monoclinic SrGeNb2O8 (C2/m, #12) (-2% biaxial strain parallel to (001)) was studied in DFT-PBEsol, where its V/N equals 15 Å³ per atom.

Within GAM, Si3Ge7 (R3m) (+1% biaxial strain in the (0001) plane) is found to have a V/N of 24 Å³ per atom.

Within DFT (r2SCAN), monoclinic Sc3HfZr2Ni6 intermetallic (C2/m, #12) is found to have a V/N of 16 Å³ per atom.

Within AM05, In2AlN2Sb (P3m1) is found to have a V/N of 19 Å³ per atom.

tetragonal LuRu2B2 (lutetium ruthenium boride) (I4/mmm, #139) was studied in MS1, where its V/N equals 14 Å³ per atom.

Within MACE-MPA-0+D3(BJ) (machine-learned potential), orthorhombic SrAgAsO4 (Cmcm, #63) is found to have a V/N of 15 Å³ per atom.

cubic Cs2LiSb (cesium lithium antimonide) (F-43m, #216) was studied in hybrid DFT (HSE06), where its V/N equals 39 Å³ per atom.

rhombohedral BaZn2Sn intermetallic (R-3m, #166) was studied in r2SCAN+SOC, where its V/N equals 27 Å³ per atom.

Within DFT (LDA), LaRu2Si2N (I4/mmm) is found to have a V/N of 15 Å³ per atom.

Within hybrid DFT (HSE06), orthorhombic Ca2Rh3Co2B4 (calcium rhodium cobalt boride) (Fmmm, #69) is found to have a V/N of 13 Å³ per atom.

tetragonal CaNi2Ge2 (calcium nickel germanide) (I4/mmm, #139) was studied in DFT-PBEsol, where its V/N equals 16 Å³ per atom.

Within OFR2, cubic ScAgZnAl intermetallic (F-43m, #216) (+2% biaxial strain parallel to (001)) is found to have a V/N of 17 Å³ per atom.

CsKAuP (P21/m) (at 1 GPa) was studied in DFT-PBEsol, where its V/N equals 29 Å³ per atom.

Within DFT-PBEsol, trigonal LiTiTe2 (lithium titanium telluride) (P-3m1, #164) is found to have a V/N of 22 Å³ per atom.

Within r2SCAN+D3(BJ), trigonal Mg2Sc2S2Se3 (P-3m1, #164) is found to have a V/N of 24 Å³ per atom.

BaCaAg2P2 (P-3m1) was studied in PET-MAD-S 1.6 (machine-learned potential), where its V/N equals 23 Å³ per atom.